## wadeite (ZrK₂Si₃O₉)
HSE06 results
calculated least direct gap: 6.79 eV
calculated band gap with spin-orbit coupling: 6.59 eV
density: 3.07 g/cm³
energy above competing phases: -14 meV/atom
measured: density = 3.15 g/cm³ (wadeite)

## SnPd₆Sc [Fm-3m, cubic], (1 1 1) slab, sites: 1
RPA, on RPBE's structures results
adsorption energy of OH in the RPA: -0.83 eV

## SmCsSiS₄ [P2₁2₁2₁, orthorhombic]
r2SCAN+rVV10 results
remark: 4f levels left out
calculated band gap: 3.16 eV

## Zr₃GeN [Cmcm, orthorhombic], face: (0 1 0)
r2SCAN results
surface energy of the lowest termination of (010): 2.01 J/m²
work function of the lowest termination of (010): 4.62 eV